{"formula": "Fe5Ni6Ge", "case": "(001) film, about 10 Å thick (on the ordered crystal's own axes), with Co for the outermost Fe", "xc": "HSE06", "work function [eV]": 4.30}
{"formula": "Au₃Ag₃Pd₂Hf₄", "sg": "I4mm, tetragonal", "xc": "r2SCAN", "density [g/cm³]": 14.27, "mean distance to the nearest neighbour [Å]": 2.831, "lattice constant a [Å]": 4.958, "lattice constant c [Å]": 17.43, "mean distance from Au to its 10 nearest neighbours [Å]": 2.896, "mean distance from Ag to its 10 nearest neighbours [Å]": 2.883}
{"formula": "ZrAl3", "sg": "C2/m", "case": "Sc substituting for Zr, 1 in 8", "xc": "PBEsol", "density of states within about 0.4 eV of the Fermi level [states/eV per atom]": 0.263}
{"formula": "Ag₃Au₂", "sg": "R-3m, rhombohedral", "case": "(10-11)-oriented surface, d_slab = 9.9 Å", "xc": "r2SCAN+SOC", "density of states within about 0.2 eV of the Fermi level [states/eV per atom]": 0.301}
{"formula": "SnFr₂I₄", "sg": "I4/mmm, tetragonal", "xc": "HSE12s", "calculated band gap [eV]": 1.33}
{"formula": "Zn₅Se₄Te", "sg": "Imm2, orthorhombic", "case": "neutral Zn self-interstitial (Znᵢ), 30 atoms per supercell", "xc": "PBEsol", "calculated widest gap near the Fermi level [eV]": 0.568, "calculated gap between filled and empty levels [eV]": 0.279}
{"formula": "Hg₃ZnCd₄Se₄Te₄", "sg": "Cm, monoclinic", "xc": "MACE-MPA-0+D3(BJ) (machine-learned potential)", "shear modulus (Hill average) [GPa]": 11.47, "Young's modulus (Hill average) [GPa]": 31.44, "highest zone-centre vibration of the computed cell [cm⁻¹]": 195.5, "energy of mixing from CdZnSeTe and CdHgSeTe in the R3m structure [meV/atom]": -1.693, "Poisson's ratio (Hill average)": 0.371, "longitudinal speed of sound in a polycrystal [km/s]": 2.952}
{"formula": "AcTlSe2", "sg": "R-3m", "case": "(11-20) surface, 9.0 Å film", "xc": "r2SCAN", "electron affinity [eV]": 2.18}
{"formula": "Ni3P", "sg": "P1", "xc": "OFR2", "density of states within about 0.4 eV of the Fermi level [states/eV per atom]": 0.647}
{"formula": "BaO2F", "sg": "R3m", "case": "neutral F interstitial, 32-atom cell, from the pure elements", "xc": "HSE06", "remark": "doubtful: it includes the strain energy of another functional's geometry", "formation energy [eV]": -3.08}
{"formula": "Mg3Cd3S2Te4", "sg": "P1", "case": "P substituting for S (next to 2 Cd and 2 Mg), 1 in 6", "xc": "MACE-MPA-0 (machine-learned potential)", "substitution energy [eV]": 1.55}
{"formula": "L10 IrNb", "case": "Rh at the Nb position (Rh_Nb), 12.5% Rh-doped", "xc": "HISS", "density of states within about 0.4 eV of the Fermi level [states/eV per atom]": 0.487}
{"formula": "AgRbO₂", "sg": "C2/c, monoclinic", "case": "(100)-oriented surface, d_slab = 16.3 Å", "xc": "r2SCAN+D3(BJ)", "surface energy [J/m2]": 0.58}
{"formula": "RuAl5", "sg": "I4/mcm", "case": "neutral Al interstitial, 24-atom cell", "xc": "LAK", "density of states within about 0.4 eV of the Fermi level [states/eV per atom]": 0.368}
{"formula": "SnIn₂ZnAs₄", "sg": "I-42m, tetragonal", "case": "Te at the As position (Te_As), substituted fraction x = 1/16", "xc": "HSE06", "calculated widest gap near the Fermi level [eV]": 0.373, "calculated gap between filled and empty levels [eV]": 0.000}
{"formula": "Sc₂Y₂Ge₂N", "sg": "I4/mmm, tetragonal", "xc": "mBEEF", "density of states within about 0.4 eV of the Fermi level [states/eV per atom]": 0.604}